Simulation summary

cobalt (Co) in Fm-3m, P bound to a monovacancy, FM, equilibrium vacancies, p(PH₃) = p(H₂) = 1 bar, compound formation neglected; RPBE (remark: not checked against measurements; beyond the dilute limit, so only a formal value); base-10 logarithm of the solid solubility of phosphorus at 100 °C in atoms per matrix atom: 6.6; base-10 logarithm of the solid solubility of phosphorus at 400 °C in atoms per matrix atom: 4.4; base-10 logarithm of the solid solubility of phosphorus at 800 °C in atoms per matrix atom: 3.5
hafnium nitride (HfN) in Fm-3m, phosphorus in an interstitial position (Pᵢ), P on the N site with the host atom pushed off it, p(PH₃) = p(H₂) = 1 bar, assuming no compound formation; r2SCAN (remark: not checked against measurements; the small cell strains the interstitial, raising its energy); base-10 logarithm of the solid solubility of phosphorus at 100 °C in atoms per matrix atom: -82.3; base-10 logarithm of the solid solubility of phosphorus at 400 °C in atoms per matrix atom: -45.3; base-10 logarithm of the solid solubility of phosphorus at 800 °C in atoms per matrix atom: -27.9